Crystal; Method; Energy from the start [eV]
Si: silicon with 3 Cu added and 1 Si removed, in charge state +1, structure 4a6134; PBEsol; -1.05